Simulation summary

| Compound | Symmetry | Functional | Result |
|---|---|---|---|
| Ga₂B₂As₃Sb | Cm, no. 8 | DFT-r2SCAN | mean Ga–neighbor distance (4 nearest neighbors) 2.458 Å |
| Ga₃BAsBi₃ | Cm, no. 8 | DFT-r2SCAN | mean Ga–neighbor distance (4 nearest neighbors) 2.675 Å; mean B–neighbor distance (4 nearest neighbors) 2.343 Å |
| BaAlGaPo₄ | I222, no. 23 | DFT-r2SCAN | mean Ga–neighbor distance (4 nearest neighbors) 2.747 Å |
| SrAlGaS4 | I222 | DFT-HSE06 | mean Ga–neighbor distance (4 nearest neighbors) 2.286 Å |
| Al7GaP3As4Sb | Pm | DFT-HSE06 | mean Ga–neighbor distance (4 nearest neighbors) 2.429 Å; mean Al–neighbor distance (4 nearest neighbors) 2.458 Å |
| Ca3AlGa2Si2TaO14 | C2 | DFT-HSE06 | mean Ga–neighbor distance (4 nearest neighbors) 1.844 Å; mean Al–neighbor distance (4 nearest neighbors) 1.771 Å |
| Al₃Ga₅P₃As₄Sb | Pm, no. 6 | DFT-HSE06 | mean Ga–neighbor distance (4 nearest neighbors) 2.452 Å; mean Al–neighbor distance (4 nearest neighbors) 2.455 Å |
| In3Ga4SbAs6 | Cm | DFT-r2SCAN | mean Ga–neighbor distance (4 nearest neighbors) 2.499 Å |
| InGaSe₃ | Cc, no. 9 | DFT-HSE06 | mean Ga–neighbor distance (4 nearest neighbors) 2.432 Å |
| Ca₆AlGa₃As₈ | P1, no. 1 | DFT-r2SCAN | mean Ga–neighbor distance (4 nearest neighbors) 2.482 Å |
| ordered GaSb₀.₄As₀.₆ | Cm, no. 8 | DFT-r2SCAN | mean Ga–neighbor distance (4 nearest neighbors) 2.537 Å |
| InGa3Al2Sb6 | Cm | DFT-r2SCAN | mean Ga–neighbor distance (4 nearest neighbors) 2.673 Å; mean In–neighbor distance (4 nearest neighbors) 2.787 Å |
| In₂GaAl₂P₃Sb₂ | Cm, no. 8 | DFT-HSE06 | mean Ga–neighbor distance (4 nearest neighbors) 2.561 Å; mean In–neighbor distance (4 nearest neighbors) 2.643 Å |
| Al3Ga5C2O8 | P1 | DFT-r2SCAN | mean Ga–neighbor distance (4 nearest neighbors) 1.908 Å |
| SrInGaSe4 | I222 | DFT-r2SCAN | mean Ga–neighbor distance (4 nearest neighbors) 2.430 Å |
| ordered GaSe₀.₅S₀.₅ | P2/m, no. 10 | HSE06+D3 | mean Ga–neighbor distance (4 nearest neighbors) 2.407 Å |
| monoclinic gallium(II) telluride | - | r2SCAN+D3(BJ) | mean Ga–neighbor distance (4 nearest neighbors) 2.606 Å |
| Ba₂AlGa₃O₈ | P1, no. 1 | DFT-PBEsol | mean Ga–neighbor distance (4 nearest neighbors) 1.843 Å |
| InGa₂Al₂P₃Sb₂ | Cm, no. 8 | DFT-HSE06 | mean Ga–neighbor distance (4 nearest neighbors) 2.488 Å; mean In–neighbor distance (4 nearest neighbors) 2.701 Å |
| InGa₂AlSb₄ | Amm2, no. 38 | DFT-HSE06 | mean Ga–neighbor distance (4 nearest neighbors) 2.676 Å |
| In₃GaAl₂P₄As₂ | Cm, no. 8 | DFT-r2SCAN | mean Ga–neighbor distance (4 nearest neighbors) 2.411 Å; mean In–neighbor distance (4 nearest neighbors) 2.570 Å |
| ordered In₀.₅Ga₀.₅Se | C2/c, no. 15 | DFT-HSE06 | mean Ga–neighbor distance (4 nearest neighbors) 2.429 Å |
| AlGaP2Te6Se2 | P1 | DFT-HSE06 | mean Ga–neighbor distance (4 nearest neighbors) 2.592 Å |
| Al2Ga2GeO8 | C2/m | DFT-r2SCAN | mean Ga–neighbor distance (4 nearest neighbors) 1.952 Å; mean Al–neighbor distance (4 nearest neighbors) 1.765 Å |
| In2Al3GaP6 | P1 | DFT-r2SCAN | mean Ga–neighbor distance (4 nearest neighbors) 2.373 Å |
| InScGaAl₂N₅ | Cm, no. 8 | DFT-HSE06 | mean Ga–neighbor distance (4 nearest neighbors) 1.973 Å; mean Sc–neighbor distance (4 nearest neighbors) 2.078 Å |
| Ga₄TeSe₂S | Pm, no. 6 | r2SCAN+D3(BJ) | mean Ga–neighbor distance (4 nearest neighbors) 2.466 Å |
| Ba₂AlGa₃Se₈ | Pm, no. 6 | DFT-r2SCAN | mean Ga–neighbor distance (4 nearest neighbors) 2.424 Å; mean Al–neighbor distance (4 nearest neighbors) 2.406 Å |